Ti3Rh2Cu2Al in Pmm2, no. 25, +0.8% biaxial strain parallel to (001) / DFT-r2SCAN / first-shell Ti bond distance (max.): 3.120 Å / (001) out-of-plane strain: -1.192 %
V3Re2Al in P4/mmm, no. 123, at the lattice parameters of V3Ta2Al / r2SCAN+rVV10 / magnetic moment: 0.33 Bohr magnetons per atom
Mg6Te5Se in C2/m / DFT-HSE06 / theoretical Eg^dir: 1.178 eV
V3CoNi3Si5 in R3m, no. 160 / BEEF-vdW (remark: doubtful: it includes the strain energy of another functional's geometry) / ΔHf: -0.20 eV atom⁻¹
K5BiO5 in C2/m / MACE-MPA-0 (machine-learned potential) / cell volume per atom: 20.2 A^3/atom
NaSr2Ca2B3N6 in Fmmm, no. 69 / revTPSS / cell volume per atom: 14.4 A^3/atom
ZrPd6Ga in Amm2 / DFT-HSE06 / N(E) within ~0.4 eV of EF: 0.218 states/eV per atom
Al3Mo2Cu in P4/mmm, no. 123 / DFT-HSE06 / cell volume per atom: 14.9 A^3/atom
Ti3Rh6SnPb2 in Immm, on the lattice of Ti3Rh6SnGe2 / DFT-r2SCAN / N(E) within ~0.4 eV of EF: 0.480 states/eV per atom
CeNiAl in P-62m / SG4 / cell volume per atom: 17.8 A^3/atom
BaC2 in C2/c, no. 15 / DFT-PBEsol / mass density: 3.962 g/cm3 / average distance from each atom to its closest neighbor: 1.814 Å / cell length a: 7.569 Å / length of lattice vector b: 4.691 Å / cell length c: 8.175 Å / conventional-cell β: 111.2 degrees; vs experiment: BaC2 (I4/mmm): density 3.9 g/cm³ (X-ray density)
AgAl4 in R-3m, no. 166 / DFT-HSE06 / theoretical band gap: 0.00 eV